{"formula": "WVO4", "sg": "#31", "case": "-1.5% biaxial strain in the (010) plane", "xc": "GGA-PBE", "longest distance from V to its first shell of neighbours [Å]": 2.024, "strain normal to the (010) plane [%]": 1.574}
{"formula": "V2W5N7", "sg": "#38", "xc": "GGA-PBE", "longest distance from V to its first shell of neighbours [Å]": 2.151}
{"formula": "VCl2", "sg": "#12", "case": "-3% biaxial strain in the (001) plane", "xc": "PBE+D3(BJ)", "longest distance from V to its first shell of neighbours [Å]": 2.437, "strain normal to the (001) plane [%]": 2.320}
{"formula": "YVCoAu", "sg": "#38", "case": "at 2.5 GPa", "xc": "GGA-PBE", "longest distance from V to its first shell of neighbours [Å]": 2.259, "change in volume [%]": -3.061}
{"formula": "MoPt2-type VPt2", "sg": "Immm", "xc": "r²SCAN", "longest distance from V to its first shell of neighbours [Å]": 2.847}
{"formula": "VSnS4", "sg": "C2/m", "case": "+2.4% uniaxial strain along [001]", "xc": "PBE+D3(BJ)", "longest distance from V to its first shell of neighbours [Å]": 2.396, "mean transverse strain [%]": -0.890}
{"formula": "Nb3VO8", "sg": "#10", "case": "-4.5% biaxial strain in the (001) plane", "xc": "GGA-PBE", "longest distance from V to its first shell of neighbours [Å]": 1.984, "strain normal to the (001) plane [%]": 4.909}
{"formula": "TaVS5", "sg": "#25", "case": "at 9 GPa", "xc": "LDA", "longest distance from V to its first shell of neighbours [Å]": 2.445, "change in volume [%]": -7.418}
{"formula": "InVSe4", "sg": "#31", "case": "-1.6% biaxial strain in the (001) plane", "xc": "PBE+D3(BJ)", "longest distance from V to its first shell of neighbours [Å]": 2.560, "strain normal to the (001) plane [%]": 1.533}
{"formula": "TiNb4VN6", "sg": "#25", "case": "at 4 GPa", "xc": "r²SCAN", "longest distance from V to its first shell of neighbours [Å]": 2.179, "change in volume [%]": -1.242}
{"formula": "ScVAs3I3", "sg": "Pm", "case": "+2.4% biaxial strain in the (001) plane", "xc": "PBE+D3(BJ)", "longest distance from V to its first shell of neighbours [Å]": 3.074, "strain normal to the (001) plane [%]": -2.239}
{"formula": "ordered VTa0.5Nb0.5O4", "sg": "#44", "case": "-1.6% uniaxial strain along [010]", "xc": "GGA-PBE", "longest distance from V to its first shell of neighbours [Å]": 2.048, "mean transverse strain [%]": 0.313}
{"formula": "HfV2MoN4", "sg": "#10", "case": "-1.6% biaxial strain in the (001) plane", "xc": "GGA-PBE", "longest distance from V to its first shell of neighbours [Å]": 2.187, "strain normal to the (001) plane [%]": 0.771}
{"formula": "CrB-type VB", "xc": "GGA-PBE", "longest distance from V to its first shell of neighbours [Å]": 2.333}
{"formula": "TaVO5", "sg": "#11", "case": "at 4.5 GPa", "xc": "r²SCAN", "longest distance from V to its first shell of neighbours [Å]": 1.982, "change in volume [%]": -2.520}
{"formula": "V2H", "sg": "#12", "case": "+1% biaxial strain in the (001) plane", "xc": "GGA-PBEsol", "longest distance from V to its first shell of neighbours [Å]": 1.775, "strain normal to the (001) plane [%]": -1.013}